Calculated properties

LAK on r2SCAN geometries predicts that an In atom (bonded to 4 O at 2.00 to 2.12 Å) in amorphous InGaZnO4 of low density (4.75 g/cm³) (defect-free, quenched sample 6) (remark: such values missed their lab check, which had only other elements; a learned potential made the glass) has a ¹¹⁵In quadrupolar coupling constant C_Q of -246 MHz.